Simulation summary

ωB97X-D3(BJ) run on gas-phase ligand exchange between CrO2Cl2 and AlH(CH3)2 to form CrH(O)2Cl and Al(CH3)2Cl finished: bond length r(Cr–Cl) (reactant 1, reacting bond) = 2.11 Å, Mayer bond order of the reacting Cr-Cl bond in the first reactant = 1.05, Hirshfeld atomic charge on chromium in reactant 1 = 0.70 e, reacting Al-H bond distance in reactant 2 = 1.59 Å, Mayer's bond order for the reacting aluminum-hydrogen bond in the second-listed reactant = 0.94, Al Hirshfeld charge (reactant 2) = 0.55 e